Calculated properties

Formula; Space group; System; Method; Enthalpy of formation [eV atom⁻¹]; measured
CaTi2O4; Cmcm; -; HSE06 hybrid DFT; -3.1; -
Fe₂Mn₂Cd₃Li₅Rb₇Se₁₄; C2, #5; -; r²SCAN+rVV10; -1.2; -
Mn₂Ca₂N₃H; Cmcm, #63; -; r2SCAN meta-GGA; -0.8; -
ScMgNaTeO₆; P2₁, #4; -; r2SCAN meta-GGA; -2.4; -
TaB₆; P3m1, #156; -; r2SCAN meta-GGA; -0.2; -
HfGa₂ZnS₆; C2/c, #15; -; r²SCAN+rVV10; -1.0; -
Sc3AsO6; R-3; -; r²SCAN+rVV10; -3.2; -
In₂PtSe₅; R3̄m, #166; -; r²SCAN+rVV10; -0.5; -
MoIn₂O₅; P2₁/c, #14; -; r²SCAN+U; -1.9; -
SnZnSrSe₄; Fdd2, #43; -; r2SCAN meta-GGA; -1.1; -
ScMgCl₄; P2/m, #10; -; r²SCAN+rVV10; -2.2; -
Au₂Si₃Bi; Cmcm, #63; non-spin-polarized; r2SCAN meta-GGA; 0.0; -
AlGaNi₂S₅; Cm, #8; -; r²SCAN+rVV10; -0.8; -
SiP₂O₇; C2, #5; -; r2SCAN meta-GGA; -2.5; -
Hf₂B; C2/m, #12; -; r2SCAN meta-GGA; -0.5; -
FeYAsO₆; P312, #149; -; r²SCAN+U+rVV10; -2.2; -
TiGa₂BaO₆; P1, #1; -; r2SCAN meta-GGA; -2.6; -
Al₃SrB; P4mm, #99; -; r2SCAN meta-GGA; -0.3; -
HfFeSi3; Immm; -; r2SCAN meta-GGA; -0.5; -
α-GeTe; R3m; -; r²SCAN+rVV10; 0.0; formation enthalpy = -33.4 kJ/mol (298 K)
ZrMg₃O₅; Pc, #7; -; r2SCAN meta-GGA; -3.2; -
Na2MgMn2P2F2; I4/mmm; -; HSEsol; -1.7; -
Lu₃Sr₄F₁₇; R3̄, #148; -; HSE06 hybrid DFT; -4.2; -
Sc₂Zn₃N₄; P6₃/mmc, #194; -; r2SCAN meta-GGA; -1.0; -
Ag2InSbO6; Pnnn; -; r²SCAN+rVV10; -1.1; -
Li₄AsH; Cmc2₁, #36; -; r²SCAN+rVV10; -0.7; -
GeSi₂P₄; I4̄2m, #121; -; r²SCAN+rVV10; -0.1; -
PtAs₂O₆; P3̄1m, #162; -; r2SCAN meta-GGA; -0.9; -
Bi2IrVTe6; R-3m; -; r²SCAN+rVV10; -0.3; -
NiRb₂Se₃; P2₁/m, #11; -; r2SCAN meta-GGA; -0.9; -
GdSc4Fe5; P4/m; -; r2SCAN meta-GGA; 0.1; -
Mg₄Y₂C₃Se; P3̄m1, #164; -; r²SCAN+rVV10; -0.5; -